With HSE06, we obtain for Pt on the Ga site (Pt_{Ga}) in wurtzite GaN (charge -1, spin 1, about C3v symmetry, nucleus: Ga with 4 N at 1.93 to 1.95 Å, 6.38 Å from the atom with the most spin, mean of 6 alike) (remark: the sign means little, as η is near 1) a ⁶⁹Ga quadrupolar coupling constant CQ of 3.45 MHz and a η of 0.96.